Calculated properties

## TaNb2CN2 (P3m1, No. 156), +1.5% (0001) biaxial strain
PBE results
electronic density of states near the Fermi level (within about 0.2 eV): 0.410 states/eV per atom